DFT results

| Formula | Case | Functional | HOMO energy [eV] | LUMO energy (may be a diffuse state) [eV] | Continuum solvation energy [kJ/mol] | Dipole moment (about the center of mass) [D] |
|---|---|---|---|---|---|---|
| aqueous [Hf(NH3)(OH)2(H2O)5]²⁺ | dodecahedral, singlet | ωB97M-V/SMD//B3LYP-D4 with no outer waters | -10.912 | 0.379 | -962.2 | 14.27 |
| C2H4NO2⁻(aq) | singlet; ligand, in any protonation state: glycinate | ωB97M-V/SMD//B3LYP-D4 with no outer waters | -9.152 | 1.204 | -314.9 | 8.14 |
| aqueous [ZnCl2(OH)(H2O)]⁻ | tetrahedral, singlet | ωB97M-V/SMD//B3LYP-D4 with no outer waters | -9.810 | 0.878 | -282.9 | 8.08 |
| [Mg(NH3)(H2O)5]²⁺ in aqueous solution | octahedral coordination, spin singlet | ωB97M-V/SMD//B3LYP-D4 with no outer waters | -11.855 | 0.370 | -863.5 | 3.34 |